Compound & Space group & Method & Result \\
\hline
ZrFeIr4Zn2 & P4/mmm, no. 123 & r²SCAN & mean Bader charge on zirconium atoms 1.81 e; mean Bader charge on iron atoms 0.87 e; mean Bader charge on iridium atoms -0.93 e; mean Bader charge on zinc atoms 0.51 e \\
Sr2(O2)F2 & C2/m, no. 12 & r²SCAN & elastic stiffness C46 6.8 GPa \\
BaCaPt2 & P-6m2, no. 187 & r²SCAN & modulus of rigidity (G) 21.7 GPa; Young modulus 58.0 GPa; Poisson's ratio 0.34; calculated density 8.60 g/cm³; B 58.3 GPa; A^U 0.25 \\
Sc2InGa2 & P4/mbm & r²SCAN & mean Bader charge on scandium atoms 1.48 e; mean Bader charge on indium atoms -0.53 e; mean Bader charge on gallium atoms -1.21 e \\
Rb2TaPo3O12 & R-3m, no. 166 & r²SCAN & formation energy from the elements -1.4 eV/atom \\
C12H14O2S & P-1, no. 2 & r2SCAN+rVV10 & mean Bader charge on carbon atoms 0.04 e; mean Bader charge on hydrogen atoms 0.05 e; mean Bader charge on oxygen atoms -1.25 e; mean Bader charge on sulfur atoms 1.36 e \\
FrGaGe & P-6m2, no. 187 & r²SCAN & average QTAIM atomic volume of Fr 42.7 Å³; average QTAIM atomic volume of Ga 24.9 Å³; average QTAIM atomic volume of Ge 32.8 Å³ \\
CaRu2Zn2C & P4/mmm, no. 123 & r²SCAN & elastic stiffness C11 326 GPa; elastic stiffness C12 80.0 GPa; elastic stiffness C13 89.0 GPa; elastic stiffness C33 171 GPa; elastic stiffness C44 49.7 GPa; elastic stiffness C66 86.4 GPa \\
GdCu2ScO4 & P-3m1, no. 164 & r²SCAN & effective mass of holes in the a–b plane 2.4 m0; hole mass parallel to the c-axis 18 m0 \\
Li3VF6 & Pna2_1, no. 33 & r2SCAN+U & electron effective mass for density of states calculations 12 m0; Nc at 300 K 1.1e+21 per cm³; separation between the lowest conduction band and the next one of the same spin 0.00 eV; separation between Ec↑ and Ec↓ 1.24 eV; m*_DOS,h 21 m0; 300 K effective density of valence-band states NV 2.5e+21 per cm³ \\
Mg2Ni5B2As & P4/mbm & r²SCAN & CIE 1976 lightness 78; CIELAB a* -1; CIELAB b* (+ yellow, − blue) 5; CIE 1976 a,b chroma 5 \\
Rb2MnCl2F2 & I4/mmm, no. 139 & r2SCAN+U & distance to the convex hull 17 meV per atom; calculated density 3.54 g/cm³ \\